First-principles data

Compound  Space group  System  Method  Remark  Result
Te (tellurium)  Pm-3m  -  r²SCAN  -  DOS within ~0.2 eV of EF 0.544 states/eV per atom; mean carrier speed at the Fermi energy 16.09 10⁵ m/s
FeNiB2  P21/m  (010) surface, 9.1 Å film  LDA  doubtful  DOS within ~0.2 eV of EF 0.446 states/eV per atom
CdI2-type vanadium ditelluride  -  atomically thin sheet, 3 layers thick  optB86b-vdW  -  DOS within ~0.2 eV of EF 0.741 states/eV per atom; spin polarisation of the electronic states near the Fermi level -5.79 %; maximum spin magnetic moment on a single atom 0.544 Bohr magnetons
Ti3GaAl2  P2/m  -  WC  -  DOS within ~0.2 eV of EF 0.866 states/eV per atom
delta′-NbN  P63/mmc  (10-10) surface, 7.7 Å film  PBE  -  DOS within ~0.2 eV of EF 0.472 states/eV per atom
NbNi2Al  Fm-3m  (110) surface plane, 6.3 Å thick layer  LDA  -  DOS within ~0.2 eV of EF 0.961 states/eV per atom
HfSn2  -  film with its surfaces parallel to the (0001) planes, thickness ≈ 13 Å, Pb substituted for the outermost Sn  vdW-DF-C09  -  DOS within ~0.2 eV of EF 0.666 states/eV per atom
RuNi  -  film with its surfaces parallel to the (100) planes, thickness ≈ 8 Å, indexed as {111} in the underlying cubic cell, Cu substituted for the outermost Ni  PBE  -  DOS within ~0.2 eV of EF 1.115 states/eV per atom
TiTaC2  R-3m  (10-10) surface plane, 3.6 Å thick layer  PBE  -  DOS within ~0.2 eV of EF 0.369 states/eV per atom
In (indium)  Im-3m  (111) surface plane, 9.9 Å thick layer  PBE+D3(BJ)  doubtful  DOS within ~0.2 eV of EF 0.374 states/eV per atom
WGeSi  Cmcm  (010) surface plane, 8.1 Å thick layer  PW91  -  DOS within ~0.2 eV of EF 0.586 states/eV per atom
CoTi  -  film with its surfaces parallel to the (110) planes, thickness ≈ 8 Å, Ga substituted for the outermost Ti  PBEsol  -  DOS within ~0.2 eV of EF 0.837 states/eV per atom; spin polarisation of the electronic states near the Fermi level -3.52 %; maximum spin magnetic moment on a single atom 0.439 Bohr magnetons